- untwisted double-layer MoS2 with staggered AbA BcB stacking order, under a vertical pressure of 4 GPa, sites lettered from the bottom, anions in capitals: rev-vdW-DF2 (remark: not checked against measurements; sensitive to the choice of valence shells) vdW gap d_vdW (atomic plane to atomic plane) 2.698 Å
- dissociative electron attachment to gas-phase WOCl4(C2H4) producing WOCl4⁻ and C2H4: PBE0-D3(BJ)//ωB97X-D3(BJ) (remark: not checked against measurements) thermochemical threshold E_th(0 K) -3.29 eV
- 4H-silicon carbide, Fe_{Si}, 4H polytype, charge +2, spin 1, on the hexagonal site of Si, about C3v symmetry, nucleus: C with 1 Fe at 1.91 Å and 3 Si at 1.92 to 1.93 Å, 1.91 Å from the atom with the most spin: r2SCAN on HSE06 geometries (remark: may be spin-contaminated; in a test radical the isotropic part was over 25% off the all-electron value) ¹³C isotropic hyperfine parameter a_iso -7.76 MHz, dipolar part of the ¹³C hyperfine interaction, (A∥ − A_iso)/2 -3.60 MHz
- near-interface Si vacancy in SiO2/Si(110), 2.9 Å into the Si from interface 1, at a site bonded to 4 Si: TASK (remark: one site in one model; a nearby site is lower; a lower state of another sort isn't counted; the same calculation in HSE06 missed its lab check) thermodynamic transition level ε(-1/-2) relative to the Si valence band maximum 0.90 eV
- α-cristobalite SiO2 (101) with silanol number α_OH = 4.9 nm⁻² (single silanols), Si atom (in Cl4Si2; bonded to Cl and Si, and to O of the surface) of the adsorbed product of the step O-Si(SiCl3)Cl2* + H → O-Si(SiCl3)Cl* + HCl (earlier: Si2Cl6 binds at O-H and loses Cl as HCl; SiCl3 = trichlorosilyl), coverage 0.61 per nm²: r2SCAN ΔSCF on r2SCAN+rVV10 geometries (remark: not checked against measurements; the product may have lower forms) Si 2p3/2 core-level shift with respect to Si bound to 3 Cl and another Si in gaseous Si2Cl6 -1.43 eV, Si 2p3/2 chemical shift in the initial-state approximation, referenced to silicon bonded to 3 Cl and one Si in the free Si2Cl6 molecule -0.95 eV, Si 2p3/2 final-state shift vs. Si with 3 Cl and one Si as nearest neighbors in Si2Cl6 vapor -0.48 eV
- B-doped wurtzite Al0.67Sc0.33N with B on 8.33% of cation sites, (0001) film at -2% biaxial strain, one quasi-random Al28Sc16B4N48 cell: PBEsol (remark: not checked against measurements) ε_11^S (static, ⊥ c) 10.66, ε_∥(0) for E ∥ c at fixed strain 15.80
- Si(100)-(2×1):H with one H bonded to each Si of every dimer, band of the rock of CH3 bonded to Al (the 2nd highest in wavenumber of 3 such; 2 modes per cell) at the reacting site after the step Si-H* + AlMe3 → Si-AlMe2* + CH4, 1.2 nm² cell: PBEsol (remark: not checked against measurements; the product may have lower forms; rough, from few k-points) in-plane IR intensity per cell (x + y) 44 km/mol
- scission of surface-bound IrO(CH2CHCH2) into surface-bound IrO and CH2CHCH2 on Ir(211): harmonic transition-state theory on RPBE//rev-vdW-DF2 log10 of the forward rate coefficient in s⁻¹ at 200 °C 10.2, log10 of the forward rate coefficient in s⁻¹ at 300 °C 10.7, log10 of the forward rate coefficient in s⁻¹ at 400 °C 11.0, log10 k_b (s⁻¹ per site, unit coverages) at 300 °C -0.8